First-principles data

[PET-MAD, in a cluster expansion on structures that the potential relaxed and DFT didn't] Sc3Rh4Cu in R-3m, pair: Cu Sc (remark: not scaled to DFT): energy of ordering from an MLFF-trained cluster expansion scaled to density functional theory = 17 meV/atom